DFT results

When CrIrTi2 (P4/mmm) is calculated with r²SCAN, the average partial charge on titanium by Bader partitioning is 1.27 e, the average partial charge on chromium by Bader partitioning is -0.78 e and the average partial charge on iridium by Bader partitioning is -1.75 e.
We ran r²SCAN on PtAlSn (F-43m) and found that its average partial charge on platinum by Bader partitioning is -2.53 e, its average partial charge on aluminum by Bader partitioning is 1.90 e and its average partial charge on tin by Bader partitioning is 0.63 e.